Computed values

* Ti-Ni-Al compound Ti6NiAl in No. 200: DFT-PBEsol lowest zone-centre optic mode frequency (negative when imaginary) 131.8 cm⁻¹
* MgFeCl6 in R-3, spins alternating (0001) planes: hybrid DFT (HSE06) maximum local spin moment 2.285 μ_B
* Al2GeS in No. 122: DFT-PBEsol (remark: without LO-TO splitting) highest-frequency Γ mode without LO–TO splitting 390 cm⁻¹
* Hf2Al2C in R-3m: rMS-RPBEl heat of formation -0.5 eV atom⁻¹
* PdNi2In in P4/mmm: DFT-PBEsol elastic constant C12 150.3 GPa, elastic constant C13 148.9 GPa, elastic constant C33 203.4 GPa, elastic constant C44 97.18 GPa, maximum local spin moment 0.279 μ_B, Poisson's ratio from the Hill-averaged bulk and shear moduli 0.335
* Sc-Ta-Mn compound ScTaMn4 in No. 123: OFR2 (remark: doubtful) volume 14 Å³ per atom
* Ca4SnTe5 (calcium tin telluride) in No. 139: hybrid DFT (HSE06) computed E_gap 1.0 eV
* CaCoNiGe2 (calcium cobalt nickel germanide) in No. 119: MGGAC magnetization M 0.2 μB per atom
* ScHf3C2Te2 in No. 164, P-3m1 order with 17% unlike pairs: hybrid DFT (HSE06) (remark: doubtful: it includes the strain energy of another functional's geometry) heat of formation -1.0 eV atom⁻¹
* Cs2InF5 in P4/mmm, +1.5% biaxial strain in the (001) plane: SevenNet-0 (machine-learned potential) strain energy per atom 0.995 meV/atom, average of the two in-plane principal stresses (tension taken as positive) 0.417 GPa
* HSbS2 in No. 12: rev-vdW-DF2 computed min. direct gap 1.413 eV
* δ-Pd2Al3 in No. 164, +1% uniaxial strain along [1-100]: MEAM (force field) volume 15 Å³ per atom